Computed values

| Formula | Symmetry | Case | Functional | Remark | Result |
|---|---|---|---|---|---|
| ordered In₀.₇₅Al₀.₂₅As | P3m1, No. 156 | - | DFT-PBE | - | average volume per atom 28.0 Å3/atom |
| BC₂P | P222₁, No. 17 | -2.4% [100] uniaxial strain | PBE+D3(BJ) | - | calculated smallest valence-to-conduction band gap at the same k-point 0.937 eV |
| TaW₂Mo₂C₅ | P3m1, No. 156 | P3m1 atomic arrangement with 20% mixed pairs | DFT-PBEsol | - | average DOS within approximately ±0.4 eV of the Fermi level 0.293 states/eV per atom |
| InMnO₃ | P6₃/mmc, No. 194 | under biaxial strain of -0.8% in the (0001) plane | DFT (LDA) | not the ground state | net magnetization 0.76 μB/atom |
| LuYAl2O6 | P-3m1 | - | SevenNet-0 (machine-learned potential) | - | elastic stiffness coefficient c44 123.3 GPa |
| mercury indium sulfide | I4̄, No. 82 | - | PET-OMat-S (machine-learned potential) | - | elastic stiffness coefficient c44 22.47 GPa; Poisson's ratio (Voigt–Reuss–Hill average) 0.260; longitudinal sound speed in the polycrystalline material 3.135 km s⁻¹; polycrystalline transverse sound velocity 1.786 km s⁻¹; Debye temperature Θ_D from the average sound velocity 196.6 K |
| HfZrSi2O8 | Pm | on the lattice of HfZrTi2O8 | DFT-PBE | - | calculated smallest valence-to-conduction band gap at the same k-point 2.429 eV |
| ordered In₀.₇₅Ga₀.₂₅P₀.₂₅As₀.₇₅ | R3m, No. 160 | +3% [112̄0] uniaxial strain | PET-OMAD-S+D3(BJ) (machine-learned potential) | - | average volume per atom 25.7 Å3/atom |
| Ba4GeSeTe4 | R3m | - | DFT-PBE | - | calculated bandgap energy 0.82 eV |
| AuH4CoO4 | P-1 | - | rVV10 | - | calculated bandgap energy 0.00 eV |
| Pb₂SnCd₂S₅ | R3m, No. 160 | - | DFT (LDA) | - | average volume per atom 22.2 Å3/atom |
| PtPdNi₂Si₄ | Pm, No. 6 | - | DFT-PBEsol | - | average DOS within approximately ±0.2 eV of the Fermi level 0.270 states/eV per atom |